First-principles data

crystal  symmetry  system  theory  remark  result
Si/Ti co-substituted Pca2₁ HfO₂ (Si on 6.25% of cation sites, Ti on 6.25% of cation sites)  -  zero stress, one Hf₂₈Si₂Ti₂O₆₄ special quasirandom structure (SQS)  r²SCAN+rVV10  the polar phase is strongly distorted  density 9.693 g cm⁻³; effective polar phonon wavenumber 280 1/cm
w-Zn₀.₆₇Mg₀.₃₃O:Sr with Sr at 16.7% of cation sites  -  zero stress, one Zn₂₄Mg₁₆Sr₈O₄₈ special quasirandom structure (SQS)  r²SCAN+rVV10  -  density 4.619 g cm⁻³; effective polar-mode frequency perpendicular to the c-axis 383 1/cm; effective IR-active phonon frequency for E ∥ c 364 1/cm
TiSi₂  Fddd, No. 70  Ga randomly substituted for Si, c = 2.9/100 per lattice site, or 4% relative to Si sites only  PBEsol  -  density 4.29 g cm⁻³; volumetric strain with respect to the ideal crystal with an equal number of sites (error bar of at least 0.5 percentage points) 0.8 %
organosilicate glass (SiCOH) with one methyl group to three Si  -  -  r²SCAN+rVV10  the glass is a bond-switching model  density 1.79 g cm⁻³